orthorhombic AgInS2 was studied in DFT-r2SCAN, where its root mean square displacement (RMSD) of sulfur atoms along a single axis at 0 K equals 5.5 pm, its root mean square displacement (RMSD) of sulfur atoms along a single axis at 300 K equals 12.6 pm, its root mean square displacement (RMSD) of silver atoms along a single axis at 0 K equals 5.7 pm, its root mean square displacement (RMSD) of silver atoms along a single axis at 300 K equals 18.4 pm, its root mean square displacement (RMSD) of indium atoms along a single axis at 0 K equals 4.3 pm and its root mean square displacement (RMSD) of indium atoms along a single axis at 300 K equals 12.1 pm.
Within DFT-r2SCAN, SrZrSi2O7 in C2, no. 5 (at 300 K) is found to have a median phonon MFP for thermal transport of 9.6 nm, a κ-weighted median phonon speed of 3.2 km/s and a median phonon lifetime (heat-carrying modes) of 2.6 ps.